Ce3In (Pm-3m): theory against experiment

### Band gap
| source | value | notes |
|---|---|---|
| experiment | 0 eV | Cu3Au type, a metal, no gap |
| r2SCAN+rVV10 | 0.00 eV | calculated |
| GGA-PBE | 0.00 eV | calculated |
| r²SCAN | 0.00 eV | calculated |